Computed values

Calculations on HfSbS (space group C2/m) with DFT-r2SCAN yield a Hf 5d contribution to N(EF) in states per eV per Hf atom of 0.41, a Sb 5s contribution to N(EF) in states per eV per Sb atom of 0.044, a Sb 5p contribution to N(EF) in states per eV per Sb atom of 0.31 and a S 3p contribution to N(EF) in states per eV per S atom of 0.079. With DFT-r2SCAN, we obtain for L21 Co₂ScGe a Sc 3d contribution to N(EF) in states per eV per Sc atom of 0.16, a Co 3d contribution to N(EF) in states per eV per Co atom of 0.25, a Ge 4s contribution to N(EF) in states per eV per Ge atom of 0.010 and a Ge 4p contribution to N(EF) in states per eV per Ge atom of 0.15. Calculations on PtPd₂B (space group Pmmn, No. 59) with DFT-r2SCAN yield a Pd 4d contribution to N(EF) in states per eV per Pd atom of 0.27, a Pt 5d contribution to N(EF) in states per eV per Pt atom of 0.35 and a B 2p contribution to N(EF) in states per eV per B atom of 0.21. With DFT-r2SCAN, we obtain for Al₂Ni₁₅Ca₂ (space group R-3m, No. 166) a Ca 3d contribution to N(EF) in states per eV per Ca atom of 0.15, a Ni 3d contribution to N(EF) in states per eV per Ni atom of 0.90 and an Al 3p contribution to N(EF) in states per eV per Al atom of 0.20. With DFT-r2SCAN, we obtain for Sn₂Au₂La (space group P4/nmm, No. 129) a La 5d contribution to N(EF) in states per eV per La atom of 0.63, a La 4f contribution to N(EF) in states per eV per La atom of 0.13, an Au 5d contribution to N(EF) in states per eV per Au atom of 0.097, a Sn 5s contribution to N(EF) in states per eV per Sn atom of 0.052 and a Sn 5p contribution to N(EF) in states per eV per Sn atom of 0.37. Calculations on Cu₂Mg₅Y (space group Immm, No. 71) with DFT-r2SCAN yield an Y 4d contribution to N(EF) in states per eV per Y atom of 1.39 and a Cu 3d contribution to N(EF) in states per eV per Cu atom of 0.073. With DFT-r2SCAN, we obtain for Zn₃AgPt₄Sr₂ (space group P-4m2, No. 115) a Sr 4d contribution to N(EF) in states per eV per Sr atom of 0.15, a Pt 5d contribution to N(EF) in states per eV per Pt atom of 0.12, an Ag 4d contribution to N(EF) in states per eV per Ag atom of 0.038 and a Zn 3d contribution to N(EF) in states per eV per Zn atom of 0.007. Calculations on Au₃AgSr₂Ge₄ (space group P-4m2, No. 115) with DFT-r2SCAN yield a Sr 4d contribution to N(EF) in states per eV per Sr atom of 0.30, an Ag 4d contribution to N(EF) in states per eV per Ag atom of 0.096, an Au 5d contribution to N(EF) in states per eV per Au atom of 0.12, a Ge 4s contribution to N(EF) in states per eV per Ge atom of 0.057 and a Ge 4p contribution to N(EF) in states per eV per Ge atom of 0.49. With DFT-r2SCAN, we obtain for HfTa4Mn5 (space group P4/mmm) a Hf 5d contribution to N(EF) in states per eV per Hf atom of 0.15, a Ta 5d contribution to N(EF) in states per eV per Ta atom of 0.11 and a Mn 3d contribution to N(EF) in states per eV per Mn atom of 0.53. Calculations on CaNi2Sn (space group Pmma) with DFT-r2SCAN yield a Ca 3d contribution to N(EF) in states per eV per Ca atom of 0.26, a Ni 3d contribution to N(EF) in states per eV per Ni atom of 0.93, a Sn 5s contribution to N(EF) in states per eV per Sn atom of 0.061 and a Sn 5p contribution to N(EF) in states per eV per Sn atom of 0.54. With DFT-r2SCAN, we obtain for EuNi5In (space group R-3m) a Eu 5d contribution to N(EF) in states per eV per Eu atom of 0.28, a Eu 4f contribution to N(EF) in states per eV per Eu atom of 2.04, a Ni 3d contribution to N(EF) in states per eV per Ni atom of 0.81, an In 5s contribution to N(EF) in states per eV per In atom of 0.079 and an In 5p contribution to N(EF) in states per eV per In atom of 0.33. Calculations on Sc6Mg5In (space group Cmmm) with DFT-r2SCAN yield a Sc 3d contribution to N(EF) in states per eV per Sc atom of 1.41, an In 5s contribution to N(EF) in states per eV per In atom of 0.011 and an In 5p contribution to N(EF) in states per eV per In atom of 0.24. Calculations on Ga₂In₂Ba (space group I4/mmm, No. 139) with DFT-r2SCAN yield a Ba 5d contribution to N(EF) in states per eV per Ba atom of 0.14, an In 5s contribution to N(EF) in states per eV per In atom of 0.063, an In 5p contribution to N(EF) in states per eV per In atom of 0.12, a Ga 4s contribution to N(EF) in states per eV per Ga atom of 0.013 and a Ga 4p contribution to N(EF) in states per eV per Ga atom of 0.18. Calculations on Pt₂K₃S₄ (space group Cmcm, No. 63) with r2SCAN+rVV10 yield a Pt 5d contribution to N(EF) in states per eV per Pt atom of 0.71 and a S 3p contribution to N(EF) in states per eV per S atom of 0.52. With DFT-r2SCAN, we obtain for Zn₂AuIr (space group P4/mmm, No. 123) an Ir 5d contribution to N(EF) in states per eV per Ir atom of 0.42, an Au 5d contribution to N(EF) in states per eV per Au atom of 0.029 and a Zn 3d contribution to N(EF) in states per eV per Zn atom of 0.008. With DFT-r2SCAN, we obtain for AuCaSr₂ (space group Cmcm, No. 63) a Sr 4d contribution to N(EF) in states per eV per Sr atom of 1.07, a Ca 3d contribution to N(EF) in states per eV per Ca atom of 0.58 and an Au 5d contribution to N(EF) in states per eV per Au atom of 0.041. With DFT-r2SCAN, we obtain for Cu₅Pd₆As (space group Immm, No. 71) a Pd 4d contribution to N(EF) in states per eV per Pd atom of 0.22, a Cu 3d contribution to N(EF) in states per eV per Cu atom of 0.14, an As 4s contribution to N(EF) in states per eV per As atom of 0.076 and an As 4p contribution to N(EF) in states per eV per As atom of 0.46. With DFT-r2SCAN, we obtain for Heusler GaVNi₂ a Ni 3d contribution to N(EF) in states per eV per Ni atom of 0.63, a V 3d contribution to N(EF) in states per eV per V atom of 1.30, a Ga 4s contribution to N(EF) in states per eV per Ga atom of 0.013 and a Ga 4p contribution to N(EF) in states per eV per Ga atom of 0.19. With DFT-r2SCAN, we obtain for AuHf₂P (space group R-3m, No. 166) a Hf 5d contribution to N(EF) in states per eV per Hf atom of 0.56, an Au 5d contribution to N(EF) in states per eV per Au atom of 0.092 and a P 3p contribution to N(EF) in states per eV per P atom of 0.053. With DFT-r2SCAN, we obtain for InPd₉Y₂ (space group P4/mmm, No. 123) an Y 4d contribution to N(EF) in states per eV per Y atom of 0.24, a Pd 4d contribution to N(EF) in states per eV per Pd atom of 0.40, an In 5s contribution to N(EF) in states per eV per In atom of 0.045 and an In 5p contribution to N(EF) in states per eV per In atom of 0.11. Calculations on Zr2Ti3In3 (space group Immm) with DFT-r2SCAN yield a Zr 4d contribution to N(EF) in states per eV per Zr atom of 0.88, a Ti 3d contribution to N(EF) in states per eV per Ti atom of 0.71, an In 5s contribution to N(EF) in states per eV per In atom of 0.013 and an In 5p contribution to N(EF) in states per eV per In atom of 0.14. With r2SCAN+rVV10, we obtain for ThAg₆Br₁₂ (space group R-3, No. 148) an Ag 4d contribution to N(EF) in states per eV per Ag atom of 0.31, a Th 6d contribution to N(EF) in states per eV per Th atom of 0.031, a Th 5f contribution to N(EF) in states per eV per Th atom of 0.025 and a Br 4p contribution to N(EF) in states per eV per Br atom of 0.28. With r2SCAN+rVV10, we obtain for Ce₄As₃ (space group I-43d, No. 220) a Ce 5d contribution to N(EF) in states per eV per Ce atom of 0.57, a Ce 4f contribution to N(EF) in states per eV per Ce atom of 0.22, an As 4s contribution to N(EF) in states per eV per As atom of 0.006 and an As 4p contribution to N(EF) in states per eV per As atom of 0.048. Calculations on Al₃AgLa₁₂ (space group P4/mmm, No. 123) with DFT-r2SCAN yield a La 5d contribution to N(EF) in states per eV per La atom of 1.28, a La 4f contribution to N(EF) in states per eV per La atom of 0.13, an Ag 4d contribution to N(EF) in states per eV per Ag atom of 0.094 and an Al 3p contribution to N(EF) in states per eV per Al atom of 0.59.